{"formula": "RhPtNiAl3", "sg": "P4mm", "xc": "LAK", "density of states within about 0.4 eV of the Fermi level [states/eV per atom]": 0.377}
{"formula": "Mg4IrRhSn2", "sg": "P-6m2", "xc": "r2SCAN+SOC", "density of states within about 0.4 eV of the Fermi level [states/eV per atom]": 0.381}
{"formula": "D019 Ti3In", "xc": "r2SCAN+SOC", "density of states within about 0.4 eV of the Fermi level [states/eV per atom]": 1.124}
{"formula": "Mg3CdCu6Ga2", "sg": "P3m1", "xc": "PBEsol", "density of states within about 0.4 eV of the Fermi level [states/eV per atom]": 0.236, "energy of mixing from Mg2Cu3Ga and Cd2Cu3Ga in the P63/mmc structure [meV/atom]": -9.654}
{"formula": "USbTe", "sg": "P4/nmm", "case": "Se atom occupying a Te lattice site (Se_Te), 1 in 8", "xc": "r²SCAN", "density of states within about 0.4 eV of the Fermi level [states/eV per atom]": 0.877, "spin polarisation near the Fermi level [%]": 76.02, "net spin moment of the cell [μB]": 21.13, "largest spin moment on one atom [μB]": 2.493}
{"formula": "platinum sesquisulfide (Pt2S3)", "sg": "R-3m", "xc": "r2SCAN+rVV10", "density of states within about 0.4 eV of the Fermi level [states/eV per atom]": 0.241}
{"formula": "Ga5Al3N6As2", "sg": "P3m1", "xc": "r2SCAN+SOC", "density of states within about 0.4 eV of the Fermi level [states/eV per atom]": 0.089}
{"formula": "LaAu2Ge2", "sg": "I4/mmm", "case": "Ag substituting for Au, 1 in 10", "xc": "r2SCAN+rVV10", "density of states within about 0.4 eV of the Fermi level [states/eV per atom]": 0.267}
{"formula": "La2Au4Ga3Si", "sg": "C222", "xc": "HSE06", "density of states within about 0.4 eV of the Fermi level [states/eV per atom]": 0.405}
{"formula": "La3Ir7Rh2", "sg": "C2/m", "case": "Pd atom occupying a Rh lattice site (Pd_Rh), 1 in 6", "xc": "r²SCAN", "density of states within about 0.4 eV of the Fermi level [states/eV per atom]": 0.805}
{"formula": "pentaniobium trisilicide (Nb5Si3)", "sg": "Fmmm", "case": "Sr atom occupying a Nb lattice site (Sr_Nb) (site 1 of 3), 1 in 20", "xc": "HSE06", "density of states within about 0.4 eV of the Fermi level [states/eV per atom]": 0.305}
{"formula": "ScNi2Si", "sg": "P63/mmc", "xc": "LDA", "density of states within about 0.4 eV of the Fermi level [states/eV per atom]": 0.528}
{"formula": "AgCu4", "sg": "I4/mmm", "xc": "PBEsol", "density of states within about 0.4 eV of the Fermi level [states/eV per atom]": 0.281}
{"formula": "Hf2Zr2Al3", "sg": "Cmmm", "case": "neutral Al-on-Hf antisite, 28-atom cell", "xc": "LDA", "density of states within about 0.4 eV of the Fermi level [states/eV per atom]": 0.630}
{"formula": "copper germanium sulfide (Cu2GeS3)", "sg": "Imm2", "case": "Na atom occupying a Cu lattice site (Na_Cu), 10% Na", "xc": "HSE06", "density of states within about 0.4 eV of the Fermi level [states/eV per atom]": 0.011}
{"formula": "LTO lanthanum cuprate", "case": "Te atom occupying a Cu lattice site (Te_Cu), 1 in 4", "xc": "r²SCAN", "density of states within about 0.4 eV of the Fermi level [states/eV per atom]": 0.111}